Calculated properties

| compound | case | functional | remark | result |
|---|---|---|---|---|
| Rh(c-C(CHCH₃)CHCHCHCH)* → Rh* + c-C(CHCH₃)CHCHCHCH* on Rh(211) | - | harmonic transition-state theory on rev-vdW-DF2 | this method missed its lab check on barriers; close to its periodic image, so may depend on the cell's size | log10 of the forward rate constant in s⁻¹ at 200 °C 8.1; log10 of the forward rate constant in s⁻¹ at 300 °C 9.0; log10 of the forward rate constant in s⁻¹ at 400 °C 9.6; base-10 logarithm of the per-site reverse rate constant in s⁻¹ at 300 °C and unit coverages 9.6 |
| surface reaction Si(CH₃)₃(OC(CH₃)(CHC(CH₃)(O)))(ads) → Si(CH₃)₂(OC(CH₃)(CHC(CH₃)(O)))(ads) + CH₃(ads) on Ru(0001) | - | harmonic transition-state theory on optB88-vdW//rev-vdW-DF2 | the same calculation in rev-vdW-DF2 missed its lab check on barriers | log10 of the forward rate constant in s⁻¹ at 200 °C 1.6; log10 of the forward rate constant in s⁻¹ at 300 °C 3.4; log10 of the forward rate constant in s⁻¹ at 400 °C 4.7; base-10 logarithm of the per-site reverse rate constant in s⁻¹ at 300 °C and unit coverages 0.2; log10 of the reactive sticking coefficient at 300 °C 0.0 |
| the reaction N2H4* → 2 NH2* on Ir(111) precovered with 7.8 NH per nm² | 1.03 nm² cell | harmonic transition-state theory on rev-vdW-DF2 | this method missed its lab check on clean surfaces' barriers; the layer rearranges into a higher form than its reference, and a lower one may exist; the barrier may be too high, as the path starts above the reactants' lowest state | log10 of the forward rate constant in s⁻¹ at 200 °C 7.1; log10 of the forward rate constant in s⁻¹ at 300 °C 8.0; log10 of the forward rate constant in s⁻¹ at 400 °C 8.6 |
| *SiI₃ → *SiI₂ + *I over Mo(321) | - | harmonic transition-state theory on rev-vdW-DF2 | this method missed its lab check on barriers; a reactant or product has no intact minimum; further bonds break past the saddle | log10 of the forward rate constant in s⁻¹ at 200 °C 12.1; log10 of the forward rate constant in s⁻¹ at 300 °C 12.1; log10 of the forward rate constant in s⁻¹ at 400 °C 12.1 |